First-principles data

Q: What does harmonic transition-state theory on r2SCAN+rVV10//rev-vdW-DF2 give for CH3C(O)2CHC(CH3)O(a) → CH3C(CH)O(a) + CH3C(O)O(a) on the cobalt (0001) surface (remark: the same calculation in rev-vdW-DF2 missed its lab check on barriers)?
A: The log10 of the forward rate constant in s⁻¹ (200 °C) is 7.4, the log10 of the forward rate constant in s⁻¹ (300 °C) is 8.5, the log10 of the forward rate constant in s⁻¹ (400 °C) is 9.2 and the log10 of the backward rate constant in s⁻¹ (300 °C, per site at unit coverages) is 4.0.

Q: What does harmonic transition-state theory on rev-vdW-DF2 give for the step IrH* + H* ⟶ H2* + Ir* on the Ir(111) slab (remark: this method missed its lab check on barriers; probably too high; no saddle, and the path may rise further)?
A: The log10 of the forward rate constant in s⁻¹ (200 °C, per site at unit coverages) is 4.8, the log10 of the forward rate constant in s⁻¹ (300 °C, per site at unit coverages) is 6.7, the log10 of the forward rate constant in s⁻¹ (400 °C, per site at unit coverages) is 8.1 and the log10 of the backward rate constant in s⁻¹ (300 °C, per site at unit coverages) is 12.4.

Task: estimate the harmonic transition-state theory on RPBE//rev-vdW-DF2 result for the reaction Ti(C6H6)2* → Ti(C6H6)* + C6H6* on Si-terminated C54-TiSi2(111) precovered with 17.6 Si per nm² (1.82 nm² cell) (remark: the layer is metastable; DFT didn't follow the whole path; the reactant is unbound in this method, so this means little).
Answer: log10 of the forward rate constant in s⁻¹ (200 °C) 7.3, log10 of the forward rate constant in s⁻¹ (300 °C) 8.5 and log10 of the forward rate constant in s⁻¹ (400 °C) 9.3

Q: What does harmonic transition-state theory on RPBE//rev-vdW-DF2 give for the reaction RuH(PF3)* → Ru(PF3)* + H* on Ru(0001) (remark: a bond is so stretched that an adsorbate may be little more than its pieces; a ligand is bound by another atom than usual)?
A: The log10 of the forward rate constant in s⁻¹ (200 °C) is 11.0, the log10 of the forward rate constant in s⁻¹ (300 °C) is 11.4, the log10 of the forward rate constant in s⁻¹ (400 °C) is 11.6 and the log10 of the backward rate constant in s⁻¹ (300 °C, per site at unit coverages) is 10.1.

Q: What does harmonic transition-state theory on rev-vdW-DF2 give for the surface reaction CH3NH_ads → CH3_ads + NH_ads on NiSi2(111), Si termination (remark: this method missed its lab check on barriers)?
A: The log10 of the forward rate constant in s⁻¹ (200 °C) is -13.9, the log10 of the forward rate constant in s⁻¹ (300 °C) is -9.2, the log10 of the forward rate constant in s⁻¹ (400 °C) is -6.0 and the log10 of the backward rate constant in s⁻¹ (300 °C, per site at unit coverages) is -8.4.

Task: estimate the harmonic transition-state theory on rev-vdW-DF2 result for the reaction Mo((CH3)3CN)Cl2* → MoCl2* + (CH3)3CN* on Mo(110) (remark: this method missed its lab check on barriers; a bond is so stretched that an adsorbate may be little more than its pieces).
Answer: log10 of the forward rate constant in s⁻¹ (200 °C) 6.8, log10 of the forward rate constant in s⁻¹ (300 °C) 7.8 and log10 of the forward rate constant in s⁻¹ (400 °C) 8.5

Task: estimate the harmonic transition-state theory on RPBE//rev-vdW-DF2 result for CoCl2(ads) → CoCl(ads) + Cl(ads) on CoSi2(110) with mixed Co/Si termination (remark: it probably has a faster way to split).
Answer: log10 of the forward rate constant in s⁻¹ (200 °C) 10.1, log10 of the forward rate constant in s⁻¹ (300 °C) 10.7, log10 of the forward rate constant in s⁻¹ (400 °C) 11.2, log10 of the backward rate constant in s⁻¹ (300 °C, per site at unit coverages) 3.5 and log10 of the reaction probability per collision from the gas (300 °C) 0.0

Q: What does harmonic transition-state theory on r2SCAN+rVV10//rev-vdW-DF2 give for the reaction CH2OH* → CHOH* + H* on Rh(211) (remark: the same calculation in rev-vdW-DF2 missed its lab check on barriers; the slab's lower magnetic state isn't used)?
A: The log10 of the forward rate constant in s⁻¹ (200 °C) is 11.8, the log10 of the forward rate constant in s⁻¹ (300 °C) is 12.1, the log10 of the forward rate constant in s⁻¹ (400 °C) is 12.3 and the log10 of the backward rate constant in s⁻¹ (300 °C, per site at unit coverages) is 7.1.

Task: estimate the harmonic transition-state theory on r2SCAN+rVV10//rev-vdW-DF2 result for the reaction Co(CH3CH(CH2)CH3)Cl* → Co(CH3C(CH2)CH3)Cl* + H* on Al/Co-terminated CoAl(110) (remark: the same calculation in rev-vdW-DF2 missed its lab check on barriers; the energy of spin polarization is rev-vdW-DF2's; the program warned about an electronic state; the barrier may be too low, as DFT didn't follow the whole path; the saddle is mainly another motion than the bond's breaking; the slab's lower magnetic state isn't used).
Answer: log10 of the forward rate constant in s⁻¹ (200 °C) 10.3, log10 of the forward rate constant in s⁻¹ (300 °C) 10.8 and log10 of the forward rate constant in s⁻¹ (400 °C) 11.1

Task: estimate the harmonic transition-state theory on RPBE//rev-vdW-DF2 result for CH3C(N)NC(CH)O(a) → CH3C(N)N(a) + CHCO(a) on the copper (111) surface.
Answer: log10 of the forward rate constant in s⁻¹ (200 °C) 3.7, log10 of the forward rate constant in s⁻¹ (300 °C) 5.5, log10 of the forward rate constant in s⁻¹ (400 °C) 6.8 and log10 of the backward rate constant in s⁻¹ (300 °C, per site at unit coverages) 8.8

Q: What does harmonic transition-state theory on r2SCAN+rVV10//rev-vdW-DF2 give for the reaction Si3H8* + Cl* → SiH3SiH2SiH2* + HCl* on Si-terminated NbSi2(10-12) (remark: the same calculation in rev-vdW-DF2 missed its lab check on barriers; a lower path, on which other bonds change too, may exist)?
A: The log10 of the forward rate constant in s⁻¹ (200 °C, per site at unit coverages) is -8.2, the log10 of the forward rate constant in s⁻¹ (300 °C, per site at unit coverages) is -4.2, the log10 of the forward rate constant in s⁻¹ (400 °C, per site at unit coverages) is -1.4 and the log10 of the backward rate constant in s⁻¹ (300 °C, per site at unit coverages) is 3.0.

Task: estimate the harmonic transition-state theory on r2SCAN+rVV10//rev-vdW-DF2 result for surface decomposition of SiFI* to SiI* + F* on the Si termination of tetragonal-phase WSi2(112) (remark: the same calculation in rev-vdW-DF2 missed its lab check on barriers).
Answer: log10 of the forward rate constant in s⁻¹ (200 °C) 4.1, log10 of the forward rate constant in s⁻¹ (300 °C) 5.6, log10 of the forward rate constant in s⁻¹ (400 °C) 6.7 and log10 of the backward rate constant in s⁻¹ (300 °C, per site at unit coverages) 2.5